Simulation summary

MnNbP2 [Pnma, no. 62] by HSE06 => calculated electronic band gap 0.00 eV
C13H13BrF3NO5 [P-1, no. 2] by HSE06 => calculated electronic band gap 4.62 eV
Pt3NiBa2Sb4 [P-4m2, no. 115] by HSE06 => calculated electronic band gap 0.00 eV
GaCdRb2Sb2 [Ibam, no. 72] by r²SCAN+rVV10 => calculated electronic band gap 0.00 eV
Np2CdCs2Se6 [C2/m, no. 12] by r²SCAN+rVV10 => calculated electronic band gap 1.13 eV
AgThPO [P4/nmm, no. 129] by HSE06 => calculated electronic band gap 0.41 eV
RuMg4Y9 [P6_3/mmc, no. 194] by r2SCAN => calculated electronic band gap 0.00 eV
Ba5Au2Ge2 [Cmce] by HSE06 => calculated electronic band gap 0.00 eV
NbCr2MnO8 [Cmmm, no. 65] by HSE06 => calculated electronic band gap 0.96 eV
CrRb3F7 [P4/mbm, no. 127] by HSE06 => calculated electronic band gap 2.66 eV
ScMgKCl6 [P-31c, no. 163] by HSE06 => calculated electronic band gap 5.76 eV
Pd3La2Ca [P4/mmm, no. 123] by r2SCAN => calculated electronic band gap 0.00 eV
OsPtRbO6 [Imma, no. 74] by HSE06 => calculated electronic band gap 0.00 eV
VLiRb2Br6 [C2/m, no. 12] by HSE06 => calculated electronic band gap 2.77 eV
TiPdSr2O6 [P2_1/c, no. 14] by HSE06 => calculated electronic band gap 2.36 eV
V4O7F5 [C2, no. 5] by HSE06 => calculated electronic band gap 0.00 eV